Computed values

zirconium oxide (ZrO$_{2}$) (P4$_{2}$/nmc), (001) surface plane, tetragonal structure, 15.7 Å slab, relaxed in the 1×1 cell, cut between atomic planes 0.56 Å apart, with O outermost on both sides by r²SCAN (remark: may be a surface state) → binding energy of the highest occupied state relative to the vacuum level 7.63 eV
stannic sulfide (SnS$_{2}$) (P$\bar{3}$m1), (0001) surface plane, 1T polytype, sulfur-terminated on both sides, 17.9 Å slab relaxed in a 1×1 cell, cut across a 3.03 Å interplanar gap by r²SCAN+rVV10 (remark: may be a surface state) → binding energy of the highest occupied state relative to the vacuum level 7.10 eV